First-principles data

Pb₂CoSe₂Te (P3m1); PBE; density of states N(E) averaged over approximately E_F ± 0.2 eV 0.367 states/eV per atom
RuNiAl2 (P4/mmm); PET-OMat-S (machine-learned potential); B_0 170 GPa
KScTi₂O₆ (potassium scandium titanium oxide) (P4/mmm); PBE; calculated smallest valence-to-conduction band gap at the same k-point 1.860 eV
WReS₄ (tungsten rhenium sulfide) (P-3m1); PBE+D3(BJ); cell volume per atom 17.1 Å³ per atom
CrN (chromium nitride) (P-6m2), lattice fixed to that of WN; PBE; net spin moment 0.42 μB per atom
Ag₆AlSb (silver aluminum antimonide) (Pmm2), under uniaxial strain of -1% in the [010] direction; PBE; cell volume per atom 18.5 Å³ per atom
BaTiO3 (Amm2), -1.5% uniaxial strain along [010]; PBE; strain energy 1.962 meV/atom; uniaxial stress (+ tensile, − compressive) -2.808 GPa
moissanite-6H (SiC), initialized in form 1 of P63mc; non-SCC DFTB (tight binding); ΔE relative to Imm2 -593.2 meV/atom
ordered SnS₀.₅Se₁.₅ (P3m1); r2SCAN; calculated smallest valence-to-conduction band gap at the same k-point 1.238 eV
Cu₆PbGa intermetallic (Pmm2); SevenNet-l3i5 (machine-learned potential); G_H 22.81 GPa; Young's modulus E in the Hill approximation 63.41 GPa
ErHf intermetallic (P-6m2); r2SCAN+D3(BJ) (remark: doubtful: it includes the strain energy of another functional's geometry); formation enthalpy 0.33 eV per atom
Zn4STe2Se (Pmm2); RPBE; calculated smallest valence-to-conduction band gap at the same k-point 0.985 eV
RuCuAl₄ intermetallic (P4/mmm); PBEsol; density of states N(E) averaged over approximately E_F ± 0.2 eV 0.359 states/eV per atom
ScInN2 (R-3m), +3% biaxial strain in the (11-20) plane, other dimensions held; PBEsol; mean in-plane stress σ_∥ (positive = tensile) 12.30 GPa
ordered Mg₀.₁₂₅Zn₀.₈₇₅O (Pm), -0.8% (010) biaxial strain; PET-OMat-S (machine-learned potential); strain energy 0.893 meV/atom; mean in-plane stress σ_∥ (positive = tensile) -1.420 GPa
CuAu-type In₀.₅Ga₀.₅As; r2SCAN (remark: doubtful: the gap is so narrow that the bands may be inverted); electron effective mass m* 0.02 m_e